Calculated properties

At the optB88-vdW//rev-vdW-DF2 level, SiH2(a) → SiH(a) + H(a) on the Mo(321) facet (remark: the same calculation in rev-vdW-DF2 missed its lab check; the saddle is mainly another motion than the bond's breaking) shows an energy barrier for the surface reaction from the adsorbed initial state of 0.20 eV.
At the RPBE//rev-vdW-DF2 level, cyclo[CCHCH2CH(O)CHCH]_ads → cyclo[CCHCHCH(O)CHCH]_ads + H_ads at the ruthenium (10-15) surface shows an energy barrier for the surface reaction from the adsorbed initial state of 0.47 eV.
According to optB88-vdW//rev-vdW-DF2, the reaction Rh(CH2CHCHCH2)(Cp)* → Rh(CH2CHCCH2)(Cp)* + H* on Rh(211) precovered with 11.2 H per nm² (slab cell with a surface area of 1.78 nm²) (remark: the same calculation in rev-vdW-DF2 missed its lab check on clean surfaces' barriers) has an energy barrier for the surface reaction from the adsorbed initial state of 0.58 eV and a saddle-point energy with respect to the gaseous reactant of -2.09 eV.
According to RPBE//rev-vdW-DF2, the reaction CHC* → CH* + C* on Ni/Si-terminated NiSi(010) (axes b < a < c) (remark: the saddle has no imaginary mode on a rigid slab; the barrier may be too low, as DFT didn't follow the whole path) has an energy barrier for the surface reaction from the adsorbed initial state of 0.88 eV.
At the RPBE//rev-vdW-DF2 level, the reaction CHC* → C2* + H* on Ir(211) shows an energy barrier for the surface reaction from the adsorbed initial state of 1.14 eV.